La4ReI5 [C2/m] by DFT (r2SCAN) => heat of formation -1.27 eV per atom
Ta4CN3 [P63/mmc] by DFT (r2SCAN) => heat of formation -1.14 eV per atom
B4C [Cm] by DFT (PBE) => heat of formation -0.10 eV per atom [measured: B4C (R-3m): formation enthalpy = -71.13 kJ/mol (298 K)]
Ba2RhNbO6 [Fm-3m] by r2SCANh => heat of formation -2.71 eV per atom
Tl4WO5 [Pc] by DFT (r2SCAN) => heat of formation -1.39 eV per atom
KLaHg2O4 [C2/m] by DFT (r2SCAN) => heat of formation -1.71 eV per atom
Ac2ThGeSe3 [Cc] by r2SCAN+rVV10 => heat of formation -1.86 eV per atom
CsSbCl6 [F-43m] by HSEsol => heat of formation -1.21 eV per atom
ZnMnF4 [I41md] by DFT (r2SCAN) => heat of formation -2.74 eV per atom
LiYW2O8 [C2/c] by hybrid DFT (HSE06) => heat of formation -2.51 eV per atom
RbAuTe [Cmcm] by DFT (PBE) => heat of formation -0.68 eV per atom
NaNbSi2O6 [C2/c] by DFT (r2SCAN) => heat of formation -2.75 eV per atom
KAgS [Cmcm] by DFT (PBE) => heat of formation -0.69 eV per atom
K3Ni2PdF9 [P4/mmm] by r2SCAN+U => heat of formation -2.48 eV per atom
Ta2Se3 [P21/m] by DFT (r2SCAN) => heat of formation -0.85 eV per atom
rock-salt RbI by DFT (PBE) => heat of formation -1.52 eV per atom [measured: formation enthalpy = -330.5 kJ/mol (NaCl type, 298 K)]
CuSnF6 [P-1] by DFT (r2SCAN) => heat of formation -2.38 eV per atom
CdBrCl [R3m] by DFT (PBE) => heat of formation -1.01 eV per atom
CsBaNbO4 [Cmcm] by DFT (PBE) => heat of formation -2.64 eV per atom
Mg2NiRu3Sn2 [F-43m] by DFT (r2SCAN) => heat of formation -0.19 eV per atom
Cr2Ti3Nb2O13 [P2/m] by r2SCAN+U => heat of formation -2.86 eV per atom
CsAu3Se2 [P-3m1] by DFT (PBE) => heat of formation -0.49 eV per atom
SmBi2O4Br [P4/mmm] by r2SCAN+rVV10 => heat of formation -2.20 eV per atom
PbB2O3F2 [Iba2] by DFT (PBEsol) => heat of formation -2.43 eV per atom
K2URuO6 [Fm-3m] by DFT (r2SCAN) => heat of formation -2.33 eV per atom
ThRu4P12 [Im-3] by hybrid DFT (HSE06) => heat of formation -0.88 eV per atom
BaLuO2Cl [Cmcm] by hybrid DFT (HSE06) => heat of formation -3.14 eV per atom
MoOCl3 [P42nm] by DFT (PBE) => heat of formation -1.23 eV per atom [measured: MoOCl3 (phase not stated): formation enthalpy = -1.2916 eV/atom]
ScCuGe [R3m] by DFT (r2SCAN) => heat of formation -0.68 eV per atom
InAlP2 [P-4m2] by r2SCANh => heat of formation -0.57 eV per atom
LiSrF3 [R-3c] by hybrid DFT (HSE06) => heat of formation -3.62 eV per atom
LiBaBr3 [Cmcm] by DFT (r2SCAN) => heat of formation -2.20 eV per atom